rubidium oxide (Rb2O) (P-3m1) by r2SCAN -> energy separation between the highest and second-highest valence bands at the VBM k-point 0.12 eV, smallest splitting between the lowest and next conduction bands near the conduction band minimum 3.61 eV, minimum splitting between the top two valence bands near the VBM 0.03 eV, average in-plane electron effective mass (r2SCAN) 0.38 m0
Ca2Ga2O5 (Ima2) by r2SCAN -> energy separation between the highest and second-highest valence bands at the VBM k-point 0.45 eV, smallest splitting between the lowest and next conduction bands near the conduction band minimum 2.41 eV, minimum splitting between the top two valence bands near the VBM 0.38 eV, energy separation between the CBM and the opposite-spin conduction band edge 0.00 eV, magnitude of the exchange splitting of the valence band edge 0.00 eV
TlCrF4 (P4/mmm) by r2SCAN -> energy separation between the highest and second-highest valence bands at the VBM k-point 0.13 eV, smallest splitting between the lowest and next conduction bands near the conduction band minimum 0.90 eV, minimum splitting between the top two valence bands near the VBM 0.00 eV
Cs2AgAuBr6 (I4/mmm) by r²SCAN+rVV10 -> energy separation between the highest and second-highest valence bands at the VBM k-point 0.93 eV, smallest splitting between the lowest and next conduction bands near the conduction band minimum 2.81 eV, minimum splitting between the top two valence bands near the VBM 0.76 eV, max(m*_DOS,e, m*_DOS,h) 2.13 m0
Ruddlesden-Popper Ba3Zr2S7 (I4/mmm) by r²SCAN+rVV10 -> energy separation between the highest and second-highest valence bands at the VBM k-point 0.22 eV, smallest splitting between the lowest and next conduction bands near the conduction band minimum 0.06 eV, minimum splitting between the top two valence bands near the VBM 0.01 eV, energy separation between the CBM and the opposite-spin conduction band edge 0.00 eV, magnitude of the exchange splitting of the valence band edge 0.00 eV, mean effective mass m* of the heavier charge carrier 1.14 m0
LiBiOI2 (P4/nmm) by r2SCAN -> energy separation between the highest and second-highest valence bands at the VBM k-point 0.22 eV, smallest splitting between the lowest and next conduction bands near the conduction band minimum 0.83 eV, minimum splitting between the top two valence bands near the VBM 0.00 eV
RbAuBr3 (C2/m) by r²SCAN+rVV10 -> energy separation between the highest and second-highest valence bands at the VBM k-point 0.81 eV, smallest splitting between the lowest and next conduction bands near the conduction band minimum 3.06 eV, minimum splitting between the top two valence bands near the VBM 0.69 eV
Li4FeSb2 (P4/nmm) by r2SCAN -> energy separation between the highest and second-highest valence bands at the VBM k-point 0.34 eV, smallest splitting between the lowest and next conduction bands near the conduction band minimum 0.22 eV, minimum splitting between the top two valence bands near the VBM 0.05 eV, energy separation between the CBM and the opposite-spin conduction band edge 0.00 eV, magnitude of the exchange splitting of the valence band edge 0.00 eV